Computed values

ordered Sn0.5Ge0.5Se0.5Te0.5 [Pmc21, no. 26] by optB88-vdW (remark: without LO-TO splitting) -> maximum zone-center phonon frequency (no LO-TO splitting) 187 1/cm
Sc2B [P-3m1, no. 164], in the unit cell of Sc2C by r2SCAN+D3(BJ) (remark: without LO-TO splitting) -> maximum zone-center phonon frequency (no LO-TO splitting) 559 1/cm
Si3Ge2Sn [I-4m2, no. 119] by r²SCAN (remark: without LO-TO splitting) -> maximum zone-center phonon frequency (no LO-TO splitting) 461 1/cm
MoCu2 [P6/mmm, no. 191] by r²SCAN (remark: without LO-TO splitting) -> maximum zone-center phonon frequency (no LO-TO splitting) 254 1/cm
In3GaP3As [Amm2] by PBEsol (remark: without LO-TO splitting) -> maximum zone-center phonon frequency (no LO-TO splitting) 331 1/cm
Ga2Al3O8 [C2/m, no. 12] by HSE06 (remark: without LO-TO splitting) -> maximum zone-center phonon frequency (no LO-TO splitting) 788 1/cm
BaMgS2O8 [R-3, no. 148], +1.2% (10-10) biaxial strain by r²SCAN (remark: without LO-TO splitting) -> maximum zone-center phonon frequency (no LO-TO splitting) 1162 1/cm
CsZnTlF4 [I4mm] by r²SCAN (remark: without LO-TO splitting) -> maximum zone-center phonon frequency (no LO-TO splitting) 403 1/cm